First-principles data

Task: estimate the r2SCAN result for Fr2MoAgBr6 (space group Fm-3m) (remark: without LO-TO splitting).
Answer: highest zone-center phonon frequency 204 cm-1

Q: What does PBEsol give for BiZnTi (space group I4/mmm) (remark: without LO-TO splitting)?
A: The highest zone-center phonon frequency is 261 cm-1.

Q: What does r2SCAN give for TiSiC2 (space group Pmc21)?
A: The calculated band gap is 0.79 eV.

Q: What does r2SCAN+rVV10+SOC give for CdGe2Br6 (space group C2/m)?
A: The volume is 29.1 Å³/atom.

Task: estimate the HSE06 result for ScLa₅O₉ (space group Cm).
Answer: mean distance from Sc to its 6 nearest neighbours 2.346 Å and mean distance from La to its 6 nearest neighbours 2.485 Å

Q: What does r2SCAN give for Cu₅Ag (space group P4/mmm)?
A: The volume is 12.5 Å³/atom.

Q: What does r2SCAN give for TlPF₆ (thallium(I) hexafluorophosphate) (space group R3̄) (fixed TlAsF₆ cell)?
A: The mean distance to the nearest neighbour is 1.799 Å and the mean distance from the P site to its 6 nearest neighbours is 1.620 Å.

Q: What does HSE06 give for ZnHg₂STe₂ (space group Cm)?
A: The calculated band gap is 0.51 eV.

Task: estimate the HSE06 result for AgCs₅Cl₄ (space group I4/mmm) (under uniaxial strain of +0.8% in the [001] direction).
Answer: calculated smallest direct gap 1.888 eV, energy relative to the unstrained cell 0.192 meV/atom and uniaxial stress, positive in tension 0.163 GPa

Q: What does rev-vdW-DF2 give for GaLi₄Br₅ (space group I4/m)?
A: The mean electron effective mass is 0.40 m_e.

Task: estimate the PBEsol result for Zn₅MgO₆ (space group P31m).
Answer: longitudinal speed of sound in a polycrystal 6.113 km/s, transverse speed of sound in a polycrystal 2.789 km/s and elastic Debye temperature 410.5 K

Q: What does PBEsol give for Y₃AsS₂ (space group P3̄m1)?
A: The volume is 21.5 Å³/atom.

Task: estimate the r2SCAN result for antiperovskite InSc₃N (space group Pm3̄m) (under uniaxial strain of -2.4% in the [110] direction).
Answer: density 5.029 g/cm³, mean distance to the nearest neighbour 2.386 Å, shortest distance from Sc to its first shell of neighbours 2.206 Å, longest distance from Sc to its first shell of neighbours 2.238 Å and mean transverse strain 0.461 %

Task: estimate the evGW@r2SCAN result for Ag2PbGeCl6 (space group R3).
Answer: calculated smallest direct gap 5.741 eV

Task: estimate the PBEsol result for ZnPbCs₂F₆ (space group Fm3̄m).
Answer: calculated smallest direct gap 4.881 eV

Task: estimate the PBEsol result for NiS₂ (nickel disulfide) (space group Pnnm) (fixed NiSe₂ cell).
Answer: density of states within about 0.2 eV of the Fermi level 0.840 states/eV per atom